DFT results

Formula & Symmetry & Method & Remark & Result \\
\hline
NiRh4 & I4/m, tetragonal & r2SCAN+rVV10 & - & electronic density of states near the Fermi level (within about 0.4 eV) 1.462 states/eV per atom \\
Ti2OF5 & Imm2, orthorhombic & HSE06 hybrid DFT & doubtful: the cells may differ in a second way, such as a distortion that only some of them made, so their differences needn't come from the stated change & electronic density of states near the Fermi level (within about 0.4 eV) 0.165 states/eV per atom; largest local spin magnetic moment μ_spin 0.380 μB \\